formula & case & method & remark & result \\
\hline
W(110) surface covered by half a monolayer of oxygen on triply coordinated sites in a (2×1) pattern & MoCl5 adsorbed, surface cell area 1.13 nm² & transition-state theory on r²SCAN+rVV10 & not checked against measurements & Arrhenius E$_a$ for molecular desorption at 250 °C 2.33 eV; log10 of the pre-exponential factor for molecular desorption in s⁻¹ at 250 °C 17.3; log10 of the molecular desorption rate constant in s⁻¹ at 150 °C -10.5; log10 of the molecular desorption rate constant in s⁻¹ at 250 °C -5.1; log10 of the molecular desorption rate constant in s⁻¹ at 350 °C -1.6; log10 of the molecular desorption rate constant in s⁻¹ at 450 °C 1.0 \\
clean Ru(0001) surface & tetrakis(dimethylamido)hafnium adsorbed on a full inhibitor layer of diethyl disulfide (bound by Et2S2 → 2 C2H5S*; 2.5 per nm²), less one molecule per cell,, surface cell area 1.57 nm² & optB88-vdW//r²SCAN+rVV10 & not checked against measurements & E$_{ads}$ of the molecule (negative = bound) -1.15 eV \\
a-HfO$_2$ with a surface OH coverage of 6.7 per nm² & reaction [C7H5O2]* + Hf(NMe2)4 → NMe2* + [C7H5O2]Hf(NMe2)3* (Hf(NMe2)4 = tetrakis(dimethylamido)hafnium) at a full inhibitor layer of benzoic acid (bound by PhCOOH + OH* → C7H5O2* + H2O; 5.0 per nm²), 10 Pa gas pressure, 1.19 nm² cell & transition-state theory on HSE06-D3(BJ)//r²SCAN+rVV10 & not checked against measurements; from a constrained structure, not a true saddle; one patch of a glass that a learned potential made; with estimated vibrations & log10 of the rate constant from the adsorbed state in s⁻¹ at 250 °C -58.6 \\
a-SiO$_2$ with a surface OH coverage of 4.1 per nm² & reaction O-H* + Ru(tmm)(CO)3 → O-Ru(CO)3(tmm·H)* (Ru(tmm)(CO)3 = tricarbonyl(trimethylenemethane)ruthenium) at a full inhibitor layer of benzoic acid (bound by PhCOOH + OH* → C7H5O2* + H2O; 3.4 per nm²), 10 Pa gas pressure, 1.45 nm² cell & transition-state theory on HSE06-D3(BJ)//r²SCAN+rVV10 & not checked against measurements; from a constrained structure, not a true saddle; one patch of a glass that a learned potential made; other bonds change too; the final products' energy is unknown; the slab has a lower form; with estimated vibrations & lg(r$_{net}$ / s⁻¹) per site, competing pathways excluded, T = 150 °C -35.9; lg(r$_{net}$ / s⁻¹) per site, competing pathways excluded, T = 250 °C -29.4; lg(r$_{net}$ / s⁻¹) per site, competing pathways excluded, T = 350 °C -24.9 \\
bare Cu(100) & reaction Ru(tmm)(CO)3 → Ru(tmm)(CO)2* + CO* (Ru(tmm)(CO)3 = tricarbonyl(trimethylenemethane)ruthenium) at a full inhibitor layer of (dimethylamino)trimethylsilane (bound by SiMe3(NMe2) → SiC5H14N* + ½ H2; 2.0 per nm²), less one molecule per cell,, 1.01 nm² cell, gas at 10 Pa & transition-state theory on rev-vdW-DF2//r²SCAN+rVV10 & not checked against measurements; the product can fall back, so it assumes a further step that takes 1 s; with estimated vibrations & lg(r$_{net}$ / s⁻¹) per site, competing pathways excluded, T = 150 °C 2.1; lg(r$_{net}$ / s⁻¹) per site, competing pathways excluded, T = 250 °C -0.7; lg(r$_{net}$ / s⁻¹) per site, competing pathways excluded, T = 350 °C -2.7 \\
bare TiN(100) & H2 adsorbed on a full inhibitor layer of thiophene (bound by thiophene → C4H3S* + ½ H2; 3.9 per nm²), 1.78 nm² cell, gas at 10 Pa & transition-state theory on optB88-vdW//r²SCAN+rVV10 & r2SCAN+rVV10 missed its lab check on layers' densities and losses & log10 of the equilibrium site occupancy (fraction of sites) by the intact molecule at 250 °C, neglecting reactions -8.6 \\